Calculated properties

| formula | space group | case | method | remark | result |
|---|---|---|---|---|---|
| Si | - | complex of interstitial nickel and a substitutional sulfur dopant (Ni<sub>i</sub>–S<sub>Si</sub>), charge +1, spin 1/2, about C1 symmetry, nucleus: Ni with 1 S at 2.22 Å and 5 Si at 2.28 to 2.57 Å, part of the defect and with the most spin | DFT-HSE06 | transition-metal guests' couplings missed their lab check; the orbital term is left out, and may be large | axial nickel-61 hyperfine coupling constant b (convention A∥ = a + 2b) 21.3 MHz |
| wurtzite CdS | P63mc | Be on Cd's site | DD-RSH-CAM | - | nearest-neighbor Be-S distance (charge state +2) 2.07 Å; off-center distance of the Be dopant, charge state +2 0.31 Å |
| MgO | - | complex of a magnesium vacancy and a substitutional aluminum impurity at the magnesium site (V<sub>Mg</sub>–Al<sub>Mg</sub>), charge +1, spin 1, about C2v symmetry, nucleus: O with 5 Mg at 2.14 to 2.23 Å, with the most spin, mean of 2 alike | r²SCAN on HSE06 geometries | - | ¹⁷O nuclear quadrupole coupling e²Qq/h -11.5 MHz; N↑ − N↓ in the atom's Voronoi cell 0.633 electrons |
| amorphous SiO<sub>2</sub> slab bearing 4.1 OH per square nanometer of surface | - | band of the bend of OH bonded to Si (the highest in wavenumber of 3 such; one mode per cell) at the reacting site before the step O-H* + Hf(NEtMe)4 → O-Hf(NEtMe)3* + HNEtMe, cell covering 1.5 square nanometres | rev-vdW-DF2 | not checked against measurements; one small patch, and a learned potential made the glass | IR intensity per cell with the field normal to the surface 22 km/mol |
| perovskite BaZrO3 with 1 Sc for Zr and 1 F for O in 8 formula units | - | lowest arrangement found, stress-free, space group Pm | DFT-PBEsol | not checked against measurements; its symmetry isn't settled | frequency of the lowest optical mode at Γ in the 40-atom cell without LO-TO splitting 22 cm-1; frequency of the hardest optical Γ mode in the 40-atom cell with no LO-TO correction 785 cm-1 |
| decomposition of adsorbed Rh(acac)3 to adsorbed Rh(acac)2 and adsorbed acetylacetonate on the rhodium (111) surface precovered with 11.4 aluminum atoms per square nanometer | - | 1.57 nm² cell, acac: acetylacetonate | harmonic transition-state theory on rev-vdW-DF2 | this method missed its lab check on clean surfaces' barriers; the surface itself rearranges; the layer has a lower arrangement that the search missed; the barrier may be far too high, as the path may not begin at the reactant's lowest pose; the search may have missed a lower arrangement of the layer; the path may rise further; only an estimate, as no saddle converged; may be too fast, as any rise to the separated fragments isn't counted; further bonds break past the saddle | log10 of the rate constant of the forward reaction in s⁻¹ at 200 °C -17.8; log10 of the rate constant of the forward reaction in s⁻¹ at 300 °C -11.8; log10 of the rate constant of the forward reaction in s⁻¹ at 400 °C -7.7 |
| amorphous InGaZnO4 of low density (4.75 g/cm³) | - | O atom (bonded to 1 In, 1 Ga and 1 Zn; 3.15 Å from the defect) at an O vacancy holding one H (charge +1; as H on metal; the missing O was bonded to 2 In and 1 Ga; nearest metals Ga at 1.7 Å, In at 2.2 Å, In at 2.3 Å, Ga at 3.0 Å and Zn at 3.1 Å) | DFT-r2SCAN | such values missed their lab check; a learned potential made the glass | ¹⁷O quadrupolar coupling constant C_Q 5.65 MHz; η<sub>Q</sub> 0.26 |
| OH-terminated anatase TiO<sub>2</sub>(001) (4.7 terminal OH nm⁻²) | - | I atom (in I2Ti; bonded to Ti; accepting an H bond from O; one of 2 alike) of the adsorbed product of the step O-H* + O-TiI3* → (O)2TiI2* + HI (earlier: TiI4 binds at O-H and loses I as HI), θ = 0.78 nm⁻² | r²SCAN+rVV10 | the real surface's full reconstruction is left out; the product may have lower forms | bond length d(I-Ti) 2.60 Å; d(H···A) of the H-bond accepted from O 2.71 Å; height along the surface normal, measured from the adsorbate-free slab's topmost heavy atom 2.7 Å |
| reaction NiCp(NO)* → Ni(cyclo[CCHCHCHCH])(NO)* + H* on Ni-terminated δ-Ni2Si(100) (axes b < a < c) precovered with 7.6 H per nm² | - | 1.05 nm² of surface per periodic cell | harmonic transition-state theory on rev-vdW-DF2 | this method missed its lab check on clean surfaces' barriers; the barrier may be too high, as the path starts above the reactants' lowest state; the layer rearranges into a higher form than its reference, and a lower one may exist; may be too fast, as any rise to the separated fragments isn't counted | log10 of the probability of reaction per impinging gas molecule at 300 °C, provided the layer does not block it 0.0 |
| SiH2Cl2 adsorbed on Si-terminated IrSi(011) (axes b < a < c) precovered with 8.9 Cl per nm² | - | 1.57 nm² cell | r²SCAN+rVV10//rev-vdW-DF2 | the same calculation in rev-vdW-DF2 missed its lab check on clean surfaces | adsorption energy E<sub>ads</sub> (negative = bound) -0.38 eV |
| one Zr atom on free-standing monolayer 1H-MoSe2 with two neighbouring empty Se columns | - | - | RPBE on r²SCAN+rVV10 geometries | not checked against measurements; leaving the opening costs more; at its deepest site the atom has taken the place of one Mo, which it pushed off | activation energy for penetration of the sheet from its lowest-energy site 0.84 eV |
| HfN | Fm-3m | free-standing (100) nanofilm (thickness 0.45 nm), 2-layer slab at 300 K, current in the [001] direction | PBEsol on rescaled r²SCAN geometries | not checked against measurements | ballistic conductance divided by width (G<sub>b</sub>/W) 7.41 G₀/nm; ballistic conductance normalised to cross-sectional area 1.28 ×10¹⁵ S/m²; ballistic conductance per unit area relative to bulk 1.19; bulk-normalized conductivity (CRTA, same τ as bulk) 0.857 |
| isolated Cu adatom on Al(111) with 25% Zr in the top layer | - | - | RPBE | the same calculation in r2SCAN+rVV10 missed its lab check on metal adatoms; the adatom is metastable, as it's lower once it enters or rearranges the surface; the added element's arrangement is assumed | adsorption energy relative to the free atom (negative = bound) -2.338 eV |
| otherwise adsorbate-free InN(10-10) surface | - | reaction NH3(g) + H* → NH2* + H2(g) (exchange with a surface group; the molecule's H atom bonds to the surface group's H atom, and the rest of the molecule stays on the surface) at a surface In atom, cell cross-section 1.61 nm² parallel to the surface | transition-state theory on HSE06-D3(BJ)//r²SCAN+rVV10 | not checked against measurements; a lower path may exist | base-10 logarithm of the per-site rate (s⁻¹, per free site) of barrier crossing from the gas at 1 Torr and 550 °C 1.3; base-10 logarithm of the per-site rate (s⁻¹, per free site) of barrier crossing from the gas at 1 Torr and 700 °C 1.6; log10 of the rate constant in s⁻¹ from the adsorbed state at 400 °C 0.8; log10 of the rate constant in s⁻¹ from the adsorbed state at 550 °C 3.2; log10 of the rate constant in s⁻¹ from the adsorbed state at 700 °C 4.8 |
| reactant complex of the gas-phase abstraction Ru(C6H6)(chd) + O → Ru(cyclo[CH2CHCHCHCHCH])(C6H6) + OH | - | triplet; chd: 1,3-cyclohexadiene | ωB97X-V | - | C-H internuclear distance for the bond broken in going from reactants to products 1.10 Å; MBO of the C–H bond that breaks in the reaction 0.94; r_O–H (bond formed during the reaction) 4.17 Å; MBO of the O–H bond that forms in the reaction 0.00 |
| Bi<sub>3</sub>SbTe<sub>6</sub> | R-3m | interstitial boron (B<sub>i</sub>), alloy with ordered site occupancies | r²SCAN+rVV10 | - | net atomic charge of B from Bader analysis, defect charge state +3 -0.06 e; net atomic charge of B from Bader analysis, defect charge state +1 -0.09 e |
| the product complex of the gas-phase abstraction Pt(CH3)3Cp + F → Pt(CH2)(CH3)2Cp + HF | - | doublet | ωB97X-D3(BJ) | - | ΔS(298 K, 1 bar) relative to separated reactants -115.7 J/(mol K); Hirshfeld group charge Q of the atoms originating from the first reactant 0.26 e; sum of atomic spin populations over the first reactant 0.96 |
| Sr-substituted Pbca HfO<sub>2</sub> (antipolar orthorhombic), Sr/(all cations) = 6.25%, compensating O vacancy site fraction = 3.12% | - | lattice-matched to the polar phase's (111) plane under +2% biaxial strain, own minimum-energy orientation, cation disorder from a single Hf<sub>30</sub>Sr<sub>2</sub>O<sub>62</sub> SQS | r²SCAN+rVV10 | not checked against measurements; the polar phase is strongly distorted | film energy relative to the polar orthorhombic phase (Pca2_1) film -11.9 meV per formula unit |
| α-In<sub>2</sub>Se<sub>3</sub>-type monolayer of AlGaTe<sub>3</sub> (Te-Al-Te-Ga-Te from the bottom) | - | reversed polarity (4-fold metal at top), cell clamped to the polar one (4-fold metal at bottom) | HSE06 on r²SCAN+rVV10 geometries | not checked against measurements; the polar form is unstable | energy relative to the polar phase -391.90 meV per 5-atom cell; change in electrostatic potential from the vacuum below to the vacuum above 1.314 V |
| non-crystalline In–Ga–Zn oxide with [In]:[Ga]:[Zn] = 2:1:3 | - | O atom (bonded to 2 In and 2 Zn; 3.07 Å from the defect) at interstitial H (charge +1; as a hydroxyl; nearest metals Ga at 2.2 Å, Zn at 2.4 Å, Zn at 2.6 Å, Ga at 2.9 Å and In at 2.9 Å) | DFT-r2SCAN | not checked against measurements; a learned potential made the glass; without the cell's charged background, about 0.2 eV higher per unit of positive charge; with the core hole its sign may differ | initial-state O 1s core-level shift (CLS) from the mean O binding energy in the defect-free film 0.44 eV; initial-state oxygen 1s core-electron binding energy minus that of the same atom without the defect 0.06 eV |
| amorphous In-Ga-Zn oxide (In:Ga:Zn = 1:2:1) | - | O atom (bonded to 1 Ga and 2 Zn; 3.53 Å from the defect) at an O vacancy (charge +2; the missing O was bonded to 1 In, 1 Ga and 1 Zn; nearest metals Ga at 1.9 Å, Zn at 2.1 Å, In at 3.0 Å, In at 3.1 Å and In at 3.4 Å) | HSE06 on r²SCAN geometries | such values missed their lab check; a learned potential made the glass; the structure isn't a minimum in HSE06; includes a lasting rearrangement of the glass | ¹⁷O quadrupolar coupling constant C_Q 5.59 MHz |
| the aqueous cleavage of the Si-O bond of Si(OSiH3)3-OSiH3 (a cluster model of SiO2) by H3PO4 with H3O⁺ | - | 3 further explicit waters, etchant at 1 mol/L, its parts already together, associative path | ωB97M-V/C-PCM//B3LYP-D4 | this method missed its lab check; the change with temperature is unreliable | base-10 logarithm of the per-bond Eyring rate in s⁻¹ at 80 °C and a pre-associated etchant concentration of 1 mol L⁻¹ -2.7; base-10 logarithm of the per-bond Eyring rate in s⁻¹ at 160 °C and a pre-associated etchant concentration of 1 mol L⁻¹ -2.0 |
| the reaction Mo(PF3)6(g) + 4 SiHCl3(g) → MoSi2(s) + 2 SiCl4(g) + 6 PF3(g) + 4 HCl(g) | - | - | ωB97M-V with measured sublimation enthalpies and rev-vdW-DF2's formation energy of the solid | this method missed its lab check | reaction enthalpy at 298 K 3.86 eV |
| [Hf(C<sub>2</sub>O<sub>4</sub>)(OH)(H<sub>2</sub>O)<sub>4</sub>]⁺ cation in water | - | pentagonal bipyramidal, singlet, ligand bound by 2 carboxyl O; ligand, in any protonation state: oxalate | ωB97M-V/SMD//B3LYP-D4 with 12 explicit outer waters | - | intrinsic atomic orbital charge summed over the explicit outer waters 0.53 e |
| V_O near the GeO<sub>2</sub>/Ge(001) interface | - | 2.1 Å into the amorphous GeO2 from interface 1, total charge 0, reaction: Ge-Ge + HF → Ge-F + H-Ge | RPBE + transition-state theory with a kT/h prefactor | one path at one site in one model; the reactants have a lower arrangement; not checked against measurements | log10 of the ZPE-corrected forward rate constant in s⁻¹ at 125 °C -9.2; log10 of the ZPE-corrected forward rate constant in s⁻¹ at 400 °C 0.1 |
| dissociative ionization of gaseous Cr(C<sub>2</sub>H<sub>4</sub>)(CO)<sub>4</sub> by electron impact to give Cr(CO)<sub>4</sub> + C<sub>2</sub>H<sub>4</sub>⁺ + 2 e⁻ | - | - | PBE0-D3(BJ)//ωB97X-D3(BJ) | not checked against measurements | thermodynamic energy threshold E<sub>thr</sub> at 0 K 11.69 eV |
| thermal (plasma-free) ALD of Ir on Ir(100), Ir(CH<sub>2</sub>CHCH<sub>2</sub>)<sub>3</sub> + HCOOH chemistry | - | doses: 10 Pa for 2 s then 100 Pa for 10 s, with 5 s purges | a mean-field microkinetic model on rev-vdW-DF2 (worse than guessing on published processes) | this model missed its lab check; the model has no sink for the precursor's carbon, so any that stays limits growth; no growth of Ir, with solid C favoured; that may be false, as this functional puts deposition too far uphill | net number of Ir atoms deposited per unit area per cycle at 100 °C 0.00 atoms/nm²; net number of Ir atoms deposited per unit area per cycle at 200 °C 0.0093 atoms/nm² |
| surface step SiH<sub>3</sub>N(CH<sub>3</sub>)<sub>2</sub>(ads) → N(CH<sub>3</sub>)<sub>2</sub>(ads) + SiH<sub>3</sub>(ads) on Co/Si-terminated CoSi(100) with a preadsorbed Cp coverage of 1.9 nm⁻² | - | 1.56 nm² of surface per periodic cell | rev-vdW-DF2 | this method missed its lab check on clean surfaces' barriers; it may split as it lands | activation energy (E<sub>a</sub>) relative to the adsorbed reactant state 1.12 eV |
| adsorbed Al(CH<sub>3</sub>)<sub>2</sub> on IrAl(110) (mixed Al/Ir termination, Cl precoverage 7.8 nm⁻²) | - | 1.02 nm² of surface per periodic cell | RPBE//rev-vdW-DF2 | the same calculation in rev-vdW-DF2 missed its lab check on clean surfaces | formation energy relative to Al(s), CH<sub>4</sub>(g) and H<sub>2</sub>(g) 0.41 eV |
| atomic layer deposition (thermal) of platinum on Pt(111) from Pt(CH<sub>3</sub>)<sub>2</sub>(cod), first O<sub>2</sub> and then NH<sub>3</sub> | - | doses: 10 Pa for 2 s then 100 Pa for 10 s then 100 Pa for 10 s, with 5 s purges, cod: 1,5-cyclooctadiene | a mean-field microkinetic model on RPBE//rev-vdW-DF2 (worse than guessing on published processes) | this model missed its lab check; the precursor already loosens a ligand as it lands; the model has no sink for the precursor's carbon, so any that stays limits growth; etching; that may be false, as this functional puts deposition too far uphill; etching may be this functional's error | net number of Pt atoms deposited per unit area per cycle at 400 °C -0.20 atoms/nm² |
| bulk CdF2 | Fm-3m | etch reaction CdF2(s) + CH3OH(g) → CdF(OCH3)(g) + HF(g) | ωB97M-V//r²SCAN+rVV10 | only r2SCAN+rVV10 has a lab check's verdict | overall reaction energy per atom removed 3.64 eV |
| hydroxyl-terminated α-Al<sub>2</sub>O<sub>3</sub>(0001) at a bridging OH coverage of 15.3 nm⁻² | - | O atom (in a molecule with no bond to the surface; bonded to H and C; donating an H bond to O) of intact adsorbed EtCOOH, θ = 0.73 nm⁻² | HSE06 ΔSCF on r²SCAN+rVV10 geometries | not checked against measurements | core-level O 1s binding-energy shift (relative to O bonded to H and C in gaseous EtCOOH) -2.52 eV |